{"formula": "orthorhombic HfO6Pb2Ti", "sg": "Imm2, orthorhombic", "xc": "MS0", "atomic volume [Å³ per atom]": 14}